DFT results

rev-vdW-DF2 predicts that the reaction Ru(EtCp)(dmpd)* + O* → Ru(EtCp)* + CH3C(CH2)CHC(CH2)(CH3)O* on Ru(10-15) (dmpd: 2,4-dimethylpentadienyl) (remark: this method puts whole depositions too far uphill) has a surface reaction energy ΔE, each adsorbate in its own cell of -0.66 eV.

rev-vdW-DF2 predicts that the reaction Si2H6* + I* → SiH3SiH2* + HI* on Mo(111) (remark: not checked against measurements) has a surface reaction energy ΔE, each adsorbate in its own cell of 0.86 eV.